| crystal | symmetry | theory | remark | result |
|---|---|---|---|---|
| FeB-type hafnium monosilicide | Pnma, orthorhombic | SCAN | - | mean density of states in a window of roughly ±0.2 eV centred on E_F 0.207 states/eV per atom |
| ordered CdS0.5Se0.5 | P4/nmm, tetragonal | TPSS | - | mean density of states in a window of roughly ±0.2 eV centred on E_F 0.093 states/eV per atom |
| Cr2Si | P-3m1, trigonal | PBE | doubtful | mean density of states in a window of roughly ±0.2 eV centred on E_F 0.745 states/eV per atom; spin polarisation near the Fermi level -36.80 %; maximum site-projected spin moment 1.568 μ_B |
| Ti4GeCSn2 | Pm, monoclinic | PBEsol | - | mean density of states in a window of roughly ±0.2 eV centred on E_F 0.696 states/eV per atom |